Computed values

tungsten (space group Im3̄m, #229), in biaxial tension in (110), equal strains in the plane, free along its normal by r2SCAN (remark: past the first instability in r2SCAN) → W–W bond length (most elongated bond, biaxial strain ε = 10%) 3.017 Å, W–W bond length (most elongated bond, biaxial strain ε = 12%) 3.072 Å, W–W bond length (most elongated bond, biaxial strain ε = 14%) 3.127 Å